Calculated properties

* GaN capped with Si3N4 on its polar surfaces, N atom (bonded to 1 H at 1.02 Å and 2 Si at 1.75 to 1.89 Å; 3.5 Å from the defect's centre; 1.9 Å into the amorphous Si3N4 from the interface at the N face (000-1) of GaN) at an N vacancy (charge -1; 5.3 Å into the amorphous Si3N4 from the interface at the N face (000-1) of GaN) in a stack: HSE06 ΔSCF (remark: atoms' shifts narrowly missed their lab check; one small model of the interface; includes this model's interface dipole) N 1s core-level shift relative to the mean binding energy inside defect-free GaN -0.18 eV
* β-Si3N4(0001) slab terminated by 6.0 NH2 and 6.0 NH per square nanometer of surface, N atom (in C6H18N3Zr; bonded to 2 C and Zr; one of 2 alike) of the adsorbed product of the step N-Zr(NEtMe)3* + NH3 → N-Zr(NH2)(NEtMe)2* + HNEtMe (earlier: Zr(NEtMe)4 binds at N-H and loses NEtMe as HNEtMe), 0.67 nm⁻² coverage: r2SCAN ΔSCF on r2SCAN+rVV10 geometries (remark: not checked against measurements; the product may have lower forms) N 1s binding energy shift relative to N bonded to 2 C and Zr in gas-phase TEMAZ -1.60 eV, initial-state part of the N 1s shift (relative to N bonded to 2 C and Zr in gaseous Zr(NEtMe)4) -0.86 eV, final-state (screening) part of the N 1s shift (relative to N bonded to 2 C and Zr in gaseous Zr(NEtMe)4) -0.74 eV
* W(110), with half a layer of O in threefold hollows (2×1), N atom (in C2H6N; bonded to 2 C, and to 2 W of the surface) of the adsorbed product of the step Hf(NMe2)4 → Hf(NMe2)3* + NMe2*, coverage 0.88 per nm²: RPBE ΔSCF on r2SCAN+rVV10 geometries (remark: not checked against measurements; the product may have lower forms) N 1s CLS (reference: N bonded to 2 C and Hf in gaseous Hf(NMe2)4, adsorbate-free surface WF added) 0.53 eV
* bare Cu(111), N atom (bonded to 2 C and Si) of intact adsorbed SiH2(NMe2)2, coverage 1.14 per nm²: r2SCAN ΔSCF on r2SCAN+rVV10 geometries (remark: not checked against measurements; the hole is probably overscreened in this small cell) core-level N 1s binding-energy shift (relative to N bonded to 2 C and Si in gaseous SiH2(NMe2)2, after adding the adsorbate-free surface's work function) -0.47 eV, final-state (screening) part of the N 1s shift (relative to N bonded to 2 C and Si in gaseous SiH2(NMe2)2, after adding the adsorbate-free surface's work function) -2.15 eV